The (111) surface plane of PdTe2 [Pa-3] (3.8 Å slab) was studied in r²SCAN, where its specific surface energy equals 0.61 J m-2.
Within PET-OMat-S (machine-learned potential), the (100) surface plane of Ru5Si3 [Pbam] (13.0 Å slab) is found to have a specific surface energy of 2.42 J m-2.
The (010) surface plane of Al2CdSb4Sn [Cm] (9.0 Å slab) was studied in GGA-PBEsol, where its specific surface energy equals 0.50 J m-2.
Within GGA-PBEsol, the (110) surface plane of IrPd [P4/mmm] (7.8 Å slab) (remark: doubtful: it includes the strain energy of another functional's geometry) is found to have a specific surface energy of 2.51 J m-2.
Within PET-OMat-S (machine-learned potential), the (0001) surface plane of hcp In (10.5 Å slab) is found to have a specific surface energy of 0.25 J m-2. Experiment gives In (I4/mmm) a mean surface energy of 0.6 J/m².
The (10-10) surface plane of NTa2 [P-3m1] (8.1 Å slab) was studied in GGA-PBE, where its specific surface energy equals 2.98 J m-2.
Within GGA-PBE, the (010) surface plane of CdMgO4Zn2 [Amm2] (8.0 Å slab) is found to have a specific surface energy of 1.80 J m-2.
Within GGA-PBEsol, the (11-20) surface plane of Ga2InSb3 [P3m1] (8.8 Å slab) is found to have a specific surface energy of 0.47 J m-2.